DFT results

| Compound | System | Functional | Remark | Result |
|---|---|---|---|---|
| Si2Cl6 adsorbed on chlorinated monoclinic HfO2(-111), with 2.3 terminal Cl and 6.9 bridging Cl per nm² | coverage 0.76 per nm², intact | HSE06-D3//r2SCAN+rVV10 | not checked against measurements | adsorption energy, negative when adsorption is favourable -0.67 eV |
| BHCl2 on the (0001) surface of ruthenium | - | RPBE//rev-vdW-DF2 | the same calculation in rev-vdW-DF2 missed its lab check | surface binding energy of the adsorbate, E_b (negative if bound) -1.05 eV; formation energy E_f with respect to gaseous HCl, BH3 and H2 -2.66 eV |
| (3-aminopropyl)triethoxysilane adsorbed on Si0.5Ge0.5(100)-(2×1), with one H on each dimer atom | 0.41 intact molecules per nm² | r2SCAN+rVV10 | not checked against measurements; one random arrangement of the alloy | adsorption energy, negative when adsorption is favourable -0.68 eV |
| adsorbed GeH4 on β-Si3N4(0001) with surface densities of 6.0 nm⁻² NH2 and 6.0 nm⁻² NH | 0.67 intact molecules per nm² | RPBE-D3//r2SCAN+rVV10 | not checked against measurements | adsorption energy, negative when adsorption is favourable -0.23 eV |
| Ti(OMe)4 adsorbed on Si(100)-(2×1), with one H on each dimer atom | coverage 0.85 per nm², intact | ωB97M-V//r2SCAN+rVV10 | not checked against measurements; counts from the monomer, though the vapour can be largely dimers | adsorption energy, negative when adsorption is favourable -0.63 eV |
| BMe3 adsorbed on bare cubic TaN(100), distorted | 0.65 intact molecules per nm² | vdW-DF2 | the same calculation in r2SCAN+rVV10 missed its lab check; the thin slab distorts; the surface is metastable, as it has a lower form | adsorption energy, negative when adsorption is favourable -0.58 eV |
| Hf(NEtMe)4 adsorbed on fluorinated monoclinic ZrO2(-111), with 18.0 F per nm² | coverage 0.75 per nm², intact | RPBE-D3//r2SCAN+rVV10 | not checked against measurements; partly dissociated, with a bond stretched by over 18%; the surface is metastable, as it has a lower form; a bond of the surface opens | adsorption energy, negative when adsorption is favourable -1.69 eV |
| MoOI2 adsorbed on Mo(110) precovered with 14.3 Si per nm² | 1.12 nm² cell | optB88-vdW//rev-vdW-DF2 | the same calculation in rev-vdW-DF2 missed its lab check on clean surfaces; the surface itself rearranges | surface binding energy of the adsorbate, E_b (negative if bound) -3.46 eV |